Calculated properties

formula	space group	system	theory	remark	log₁₀ c$_{eq}$ (dissolved P atoms per host atom, T = 100 °C)	log₁₀ c$_{eq}$ (dissolved P atoms per host atom, T = 400 °C)	log₁₀ c$_{eq}$ (dissolved P atoms per host atom, T = 800 °C)
Al	Fm$\bar{3}$m	bound vacancy–phosphorus pair, equilibrium vacancies, 1 bar PH$_{3}$ + 1 bar H$_{2}$, compound formation excluded	PBEsol on rescaled r2SCAN geometries	not checked against measurements; beyond the dilute limit, so only a formal value	-1.1	0.6	1.5
MoN	Pnma	point defect P$_\text{i}$, P on the N site with the host atom pushed off it, p(PH$_{3}$) = p(H$_{2}$) = 1 bar, assuming no compound formation	RPBE on rescaled r2SCAN geometries	not checked against measurements; the defect's cell may have distorted, which slightly raises its energy; the small cell strains the interstitial, raising its energy	-57.7	-31.9	-19.7
TiSi2	Cmcm	interstitial P, P takes a site of Si and pushes that atom out, under 1 bar each of PH3 and H2, if no compound forms	PBEsol on rescaled r2SCAN geometries	not checked against measurements; the lowest interstitial has a host atom off its site, which may take a high barrier to reach; in the undisturbed crystal it would dissolve less, bind to vacancies more strongly and perhaps move faster	-56.0	-30.6	-18.6
Pt	Fm$\bar{3}$m	point defect P$_\text{i}$, at 1 bar P2, assuming no compound formation	RPBE on rescaled r2SCAN geometries	not checked against measurements; run without spin, though r2SCAN would give the crystal moments	-2.4	-3.6	-4.1